Simulation summary

PBE+D3(BJ) predicts that ordered InTe0.125S0.125Se0.75 in R3m (ε_biax = -3% in the (0001) plane, all other strains zero) has a directionally averaged hole effective mass (harmonic mean) of 0.257 m_e, a ΔE vs. the undeformed cell of 14.83 meV/atom and a half-trace of the in-plane stress tensor (compression negative) of -2.839 GPa.
DFT-PBEsol gives a 2D sheet of SnO (tin oxide) (remark: doubtful) a directionally averaged hole effective mass (harmonic mean) of 4.702 m_e.
mBJ gives GaAlO$_{3}$ (gallium aluminum oxide) in #8 (-3% (001) biaxial strain, out-of-plane dimension fixed) a directionally averaged hole effective mass (harmonic mean) of 3.024 m_e.
vdW-DF-cx predicts that ZrGeO$_{4}$ in #65 has a directionally averaged hole effective mass (harmonic mean) of 1.687 m_e.
r2SCAN+rVV10 gives InCl (indium chloride) in #139 a directionally averaged hole effective mass (harmonic mean) of 0.800 m_e.
PBEsol+U predicts that MgTiO$_{3}$ (magnesium titanium oxide) in #160 has a directionally averaged hole effective mass (harmonic mean) of 1.458 m_e.
BLYP gives h-BN (+2% (0001) biaxial strain, out-of-plane dimension fixed) (remark: doubtful) a directionally averaged hole effective mass (harmonic mean) of 0.994 m_e.
GFN1-xTB (tight binding) predicts that SnSi$_{5}$C$_{6}$ in #8 (+1.2% (001) biaxial strain) has a directionally averaged hole effective mass (harmonic mean) of 0.886 m_e, a ΔE vs. the undeformed cell of 3.533 meV/atom and a half-trace of the in-plane stress tensor (compression negative) of 4.089 GPa.
mBJ predicts that RbLaSn$_{2}$O$_{6}$ (rubidium lanthanum tin oxide) in #121 (remark: doubtful) has a directionally averaged hole effective mass (harmonic mean) of 1.873 m_e.
rev-vdW-DF2 gives Pb$_{4}$SSe$_{2}$Te in #6 a directionally averaged hole effective mass (harmonic mean) of 0.240 m_e.
DFT-PBE predicts that LiCu3O2 in R-3m has a directionally averaged hole effective mass (harmonic mean) of 0.552 m_e.
PBEsol+D3(BJ) gives MgCdZn$_{2}$S$_{4}$ (magnesium cadmium zinc sulfide) in #156 a directionally averaged hole effective mass (harmonic mean) of 0.508 m_e.
rev-vdW-DF2 predicts that Mo2SSe3 in Imm2 (+2% biaxial strain in the (010) plane, other dimensions held) has a directionally averaged hole effective mass (harmonic mean) of 0.847 m_e, a ΔE vs. the undeformed cell of 10.49 meV/atom and a half-trace of the in-plane stress tensor (compression negative) of 4.251 GPa.
DFT-PBEsol predicts that Sr$_{2}$PbTiO$_{6}$ (strontium lead titanium oxide) in #99 has a directionally averaged hole effective mass (harmonic mean) of 1.513 m_e.
optB88-vdW gives SiO$_{2}$ in #5 (-1% [010] uniaxial strain) (remark: doubtful) a directionally averaged hole effective mass (harmonic mean) of 4.807 m_e.
DFT (LDA) gives CuAsPCl in #156 (remark: doubtful: the gap is so narrow that the bands may be inverted) a directionally averaged hole effective mass (harmonic mean) of 0.583 m_e.
DFT-PBE predicts that PbCaTi$_{2}$O$_{6}$ (lead calcium titanium oxide) in #25 (remark: doubtful) has a directionally averaged hole effective mass (harmonic mean) of 1.415 m_e.
revPBE gives Pb$_{2}$SSe in #25 (remark: doubtful) a directionally averaged hole effective mass (harmonic mean) of 0.159 m_e.
DFT-PBE predicts that Pb3ZrTi2O9 in P4mm (+2.4% uniaxial strain along [001], other dimensions held) has a directionally averaged hole effective mass (harmonic mean) of 0.681 m_e, a ΔE vs. the undeformed cell of 0.945 meV/atom and a uniaxial stress (+ tensile, − compressive) of 0.889 GPa.
GLLB-SC gives Zn$_{2}$SeTe in #156 a directionally averaged hole effective mass (harmonic mean) of 0.261 m_e.
DFT-PBEsol gives MgZrO$_{3}$ (magnesium zirconium oxide) in #63 a directionally averaged hole effective mass (harmonic mean) of 1.038 m_e.
DFT-PBEsol gives CsCuO$_{2}$ (cesium copper oxide) in #63 (-1.5% (001) biaxial strain) (remark: doubtful) a directionally averaged hole effective mass (harmonic mean) of 3.383 m_e.
DFT-PBEsol gives Pb2HfSnO6 in I4mm a directionally averaged hole effective mass (harmonic mean) of 0.647 m_e.
DFT-PBEsol predicts that BaCaTi$_{2}$O$_{6}$ (barium calcium titanium oxide) in #225 (-0.75% (111) biaxial strain) (remark: doubtful: the result may have an error that comes from the set-up or the analysis) has a directionally averaged hole effective mass (harmonic mean) of 1.139 m_e.